DFT results

[r²SCAN] Cd₃S₂Te(11-20) slab (P3m1, no. 156), 4.3 Å thick film: surface energy γ = 0.27 J/m^2
[MACE-MPA-0 (machine-learned potential)] La3Ni3Ge2 (Cmcm), (010) surface, 10.3 Å film: surface energy γ = 0.65 J/m^2
[r²SCAN] Mn3Ir (Pm-3m) (remark: doubtful): net magnetic moment μ = 3.12 Bohr magnetons per atom
[GGA-PBEsol] Cs2Mg2Zn6As3P3 (C2): formation energy per atom = -0.38 eV per atom
[r²SCAN] Zr4RhGa (I422): unit-cell edge length a = 6.679 Å, c lattice constant = 5.356 Å, calculated density = 7.471 g/cm^3, mean nearest-neighbor separation = 2.791 Å, minimum distance between any two atoms = 2.678 Å
[HSE] Nb₈Co (I4/mmm, no. 139) (remark: doubtful: it includes the strain energy of another functional's geometry): formation energy per atom = 0.05 eV per atom
[HSE12s] Hf2ZrN2 (R3m), (11-20) surface, 6.4 Å film (remark: doubtful: it includes the strain energy of another functional's geometry): surface energy γ = 2.39 J/m^2
[EV93] 2H-ScCuO₂ (P6₃/mmc, no. 194), Sr incorporated on the Sc sublattice, 1 out of 8: M_tot per cell = 1.002 Bohr magnetons, maximum spin magnetic moment on a single atom = 0.117 Bohr magnetons
[PET-OMat-S (machine-learned potential)] Ta₄MoSe₁₀ (Cm, no. 8), neutral vacancy on the Se sublattice (site 1 of 10), 45-atom host supercell, chemical potentials taken from the elemental phases (remark: doubtful: it includes the strain energy of another functional's geometry): formation energy E_f = 2.98 eV
[r2SCAN+D3(BJ)-ATM] Ba2Sc2O5 (Pbam), S substituting for O (site 2 of 3), 1 in 20: ΔE_sub = 3.08 eV
[HSE] BaZn3Ga4 (P4/mmm) (remark: doubtful): density of states within about 0.4 eV of the Fermi energy = 0.314 states/eV per atom
[HSE] Pd13Te3 (Fd-3m), S substituting for Te (site 2 of 2), 1 in 6: ΔE_sub = 1.42 eV